At the vdW-DF-cx level, AuSnSb [No. 156] shows a calculated Eg of 0.00 eV.